Simulation summary

Crystal; Symmetry; System; Theory; Remark; Result
GeSi3; P-4m2, tetragonal; Na-for-Si substitution (Na(Si)), ordered alloy, host site 2g (neighbors: 2 × Si, 2 × Ge, ⟨d⟩ = 2.38 Å); r²SCAN; may be far off, from a poor partition; "Q_Bader(Na), q = +1 0.78 e; Q_Bader(Na), q = -2 0.78 e"
tetragonal (P4mm) PbZr0.5Ti0.5O3(001) sandwiched between SrO-terminated SrNbO3(001) electrodes under short-circuit conditions; -; 17 cation planes thick, ending in (Zr,Ti)O2, ordered alloy, cubic perovskite SrNbO3 strained to fit the film, abrupt single-domain model, at the interface that the polarization points away from; r2SCAN+rVV10; not checked against measurements; "areal density of O(film)–Sr(electrode) contacts 25.2 per nm²; minimum distance between O in the film and Sr in the electrode 2.53 Å; average O(film)–Sr(electrode) bond length 2.53 Å; areal density of Zr(film)–Sr(electrode) contacts 12.6 per nm²; minimum distance between Zr in the film and Sr in the electrode 3.41 Å; average Zr(film)–Sr(electrode) bond length 3.41 Å"
gas-phase dissociation WOF4(NHMe2) → WOF3(NHMe2) + F; -; -; PBE0-D3(BJ)//ωB97X-D3(BJ); not checked against measurements; bond dissociation energy at 0 K 4.86 eV
anatase TiO2 supercell of 8 formula units with 2 In and 2 Ta substituting for Ti; -; most stable ordering identified (P-1), optimized at zero stress, undistorted anatase axes labeled so that a ≤ b; PBEsol on r2SCAN+rVV10 geometries; this method missed its lab check; "ε_∞,aa 5.51; relative permittivity at optical frequencies for E ∥ b 5.37; electronic (ion-clamped) permittivity along c 5.15"